DFT results

We ran B1WC on Rb2AuCuS2 (space group C2/m) and found that its computed band gap is 2.53 eV.
When ZrNbVN3 (space group P6322) is calculated with MACE-MPA-0 (machine-learned potential), the frequency of the lowest Γ-point optical mode (negative values denote imaginary frequencies) is 106.0 1/cm.
When W3CrSi2C6 (space group P3m1) is calculated with HSE06, the average volume per atom is 11.7 Å^3/atom.
We ran SevenNet-0+D3(BJ) (machine-learned potential) on YNbO4 (space group P2/c) and found that its Voigt–Reuss–Hill shear modulus is 59.70 GPa, its VRH-averaged elastic modulus E is 157.5 GPa, its maximum zone-centre vibrational frequency of the computational cell is 769.5 1/cm, its Hill-averaged Poisson ratio is 0.319, its polycrystalline P-wave velocity is 6.400 km s⁻¹ and its v_t (polycrystal) is 3.300 km s⁻¹.
We ran HSE06 on Sc3Au2Zn (space group P4/mmm) and found that its K_0 is 94 GPa.
When InGa2SbN4 (space group R3m) is calculated with SevenNet-l3i5 (machine-learned potential), the E_f is 0.01 eV per atom.
When TiSe2 (space group P42/mnm) is calculated with LDA, the frequency of the lowest Γ-point optical mode (negative values denote imaginary frequencies) is 30.43 1/cm.
When Sn3GeO8 (space group P-4m2) (-1% biaxial strain in the (110) plane) is calculated with DD-PBE0, the computed band gap is 3.78 eV.
We ran PET-OMAD-S (machine-learned potential) on SnSi6C7 (space group R3m) and found that its K_0 is 197 GPa.
We ran r2SCAN on K2Tl3InBr6 (space group C2) (+0.5% biaxial strain in the (001) plane) and found that its longest Br bond length in the first coordination shell is 3.379 Å and its lattice strain Δd/d_0 of the (001) planes is -0.720 %.
We ran r2SCAN on Pd3In2 (space group P-3m1) and found that its average volume per atom is 18.9 Å^3/atom.
When Be2Zn3CdTe6 (space group P1) is calculated with r2SCAN, the direction-averaged optical dielectric constant is 7.530 and the mean long-wavelength refractive index is 2.744.
We ran HSE06 on BaTiNb2O8 (space group P-3m1) (-1.5% uniaxial strain along [11-20]) and found that its computed smallest valence-to-conduction band gap at the same k-point is 4.526 eV.
When CsNa2BiBr6 (space group R3) (+1.2% (0001) biaxial strain) is calculated with PET-OMat-S (machine-learned potential), the average volume per atom is 37.9 Å^3/atom.
When KHf2N3 (space group P-3m1) is calculated with PET-OMat-S (machine-learned potential), the frequency of the lowest Γ-point optical mode (negative values denote imaginary frequencies) is 63.01 1/cm, the average lattice thermal conductivity at 300 K is 13.77 W m-1 K-1, the 300 K lattice thermal conductivity (LTC) transverse to the c axis is 18.64 W m-1 K-1, the κ_L,c(300 K) is 4.024 W m-1 K-1 and the isotropic average of the lattice thermal conductivity tensor at 300 K in the absence of isotopic disorder is 14.10 W m-1 K-1.
We ran r2SCAN+D4 on Ba2SrCaBi2Br2 (space group R3m) and found that its average volume per atom is 40.7 Å^3/atom.
When Hf3Ru3BP2 (space group P-62m) is calculated with HSE06, the near-Fermi-level density of states (DOS, window half-width ≈ 0.2 eV) is 0.300 states/eV per atom.
We ran r2SCAN on Al2Se3 (space group Cc) (+1% biaxial strain in the (001) plane) and found that its strain energy is 1.001 meV atom⁻¹ and its direction-averaged in-plane stress σ_ip (positive for tension) is 0.614 GPa.
When Sc4LiMg (space group P-1) is calculated with r2SCAN+D3(BJ), the computed band gap is 0.00 eV.
When HfZrTi2N4 (space group Cmmm) is calculated with TM, the computed band gap is 0.00 eV.
We ran r2SCAN on NaYSeTe (space group I212121) (+0.8% (001) biaxial strain) and found that its strain energy is 0.650 meV atom⁻¹ and its direction-averaged in-plane stress σ_ip (positive for tension) is 0.399 GPa.
When RbNiAsF6 (space group P3) (same cell size and shape as RbNiSbF6) is calculated with r2SCAN (remark: without LO-TO splitting), the maximum zone-center phonon frequency (no LO-TO splitting) is 519 1/cm.
When Ag2SnSSe2 (space group Cmc21) is calculated with HISS (remark: doubtful), the hole conductivity effective mass (directional harmonic mean) is 1.221 m0.
When ScRuPtSn (space group I-4m2) is calculated with rev-vdW-DF2, the near-Fermi-level density of states (DOS, window half-width ≈ 0.2 eV) is 0.281 states/eV per atom and the average electron speed at the Fermi level is 7.119 10⁵ m/s.